Computed values

Within r²SCAN on HSE06 geometries, substitutional silver on the titanium site in rutile TiO₂ [P4₂/mnm] (charge -2, spin 1/2, about C2h symmetry, nucleus: Ti with 6 O at 1.81 to 2.03 Å, 2.95 Å from the atom with the most spin, mean of 2 alike) (remark: not checked against measurements) is found to have a ⁴⁷Ti quadrupolar coupling constant of 29.0 MHz.

Within r²SCAN on HSE06 geometries, Rh on Ti's site in tetragonal SrTiO3 [I4/mcm] (charge 0, spin 1/2, about C1 symmetry, nucleus: Ti with 6 O at 1.87 to 2.04 Å, 3.95 Å from the atom with the most spin) (remark: not checked against measurements; some of the distortion may be the host's own) is found to have a ⁴⁷Ti quadrupolar coupling constant of 3.49 MHz.